DFT results

We ran TM on Zr2CuAl (space group I4/mmm) and found that its formation energy is -0.3 eV per atom.